compound & symmetry & system & functional & magnetic moment per atom [μB per atom] \\
\hline
Ce2AuP2O & C2/m, monoclinic & - & PBEsol & 0.2 \\
(001) CrAl12 surface & Im-3, cubic & 7.5 Å thick film & PBEsol & 0.1 \\
(010) MgVO3 surface & Cmcm, orthorhombic & 15.2 Å thick film & r²SCAN+rVV10 & 0.2 \\
MnS2 (manganese disulfide) & R-3m, rhombohedral & - & vdW-DF2 & 1.0 \\
BaNd2CoO5 & Immm, orthorhombic & - & PBEsol+U & 0.9 \\
Co2Ni3Pt5Cu6 & P1 & - & PBEsol & 0.4 \\
USb (uranium antimonide) & Pm-3m, cubic & (110)-oriented surface, 7.8 Å thick film & PBEsol+SOC & 1.3 \\
MgCoO3 & R-3 & (10-11) surface, 8.1 Å film & WC & 0.4 \\